Calculated properties

- Zn$_{2}$Sn$_{2}$As$_{3}$P (C2, #5): hybrid DFT (HSE06) calculated E$_{g}$^dir 0.915 eV
- Zr5Sb4 (P63/mcm), -3% biaxial strain in the (11-20) plane: rSCAN calculated bandgap 0.00 eV
- NbRuCu4 (F-43m): DFT (PBEsol) lowest ω$_{opt}$(Γ) (< 0 if imaginary) 108.5 cm-1
- HRhS$_{2}$ (Pmn2$_{1}$, #31), under biaxial strain of +0.8% in the (010) plane: HSE06+D3 calculated E$_{g}$^dir 1.670 eV, ΔE vs. the undeformed cell 1.167 meV per atom, half-trace of the in-plane stress tensor (compression negative) 1.540 GPa
- CaAg$_{2}$Ge$_{2}$ (I4/mmm, #139), under biaxial strain of +4.5% in the (001) plane: DFT-LDA DOS near E$_{F}$ (about ±0.2 eV) 0.314 states/eV per atom
- monoclinic L-histidine (C$_{6}$H$_{9}$N$_{3}$O$_{2}$): HSE06+D3(BJ) calculated E$_{g}$^dir 5.615 eV, harmonic mean of the directional hole effective masses 3.086 m0
- C$_{7}$H$_{8}$N$_{4}$Te (P2$_{1}$, #4): optB88-vdW calculated bandgap 1.59 eV
- MnN (I4/mmm), +2% biaxial strain in the (100) plane, other dimensions held: hybrid DFT (HSE06) calculated bandgap 0.00 eV